DFT results

PBEsol ΔSCF on r2SCAN+rVV10 geometries predicts that a C atom (in C5H8O2; bonded to H and 2 C) of reacted acetylacetone (enol) (turned into C6H11O2 (with CH3 from the slab, on Si)) on α-cristobalite SiO2(101) with 2.4 OSiMe3 and 2.4 OH per nm² (coverage 0.61 per nm²) (remark: its lab check passed, but had no case like this; one of several forms of this termination; other products may be lower) has a C 1s core-electron binding energy (CEBE) from the adsorbate-free substrate's vacuum level on a scale anchored to one measured line of 288.46 eV.
r2SCAN meta-GGA gives an O atom (bonded to 2 In, 1 Ga and 1 Zn; 2.57 Å from the defect) at interstitial H (charge -1; as H on metal; nearest metals Zn at 1.7 Å, In at 1.8 Å, Zn at 2.9 Å, In at 3.2 Å and Ga at 3.3 Å) in low-density a-InGaZnO4 (ρ = 4.75 g/cm³) (remark: not checked against measurements; a learned potential made the glass; usually not the lowest form at this charge; without the cell's charged background, about 0.2 eV higher per unit of positive charge; with the core hole its sign may differ) an initial-state O 1s core-level binding energy shift relative to the O average in the defect-free film of -0.04 eV and a change in the atom's initial-state O 1s binding energy on introducing the defect of -0.38 eV.